Compound & Space group & Case & Method & Result & measured \\
\hline
ilmenite-type zinc metagermanate (11$\bar{2}$0) & R$\bar{3}$ & thickness t = 10.1 Å & rigid-ion Morse (force field) & surface energy γ 1.89 J m-2 & - \\
quartz (silica) & P3$_{2}$21 & (0001) face, thickness t = 5.5 Å & PBEsol & ionization potential 8.28 eV & SiO2 (amorphous): ionisation energy 9.4 eV \\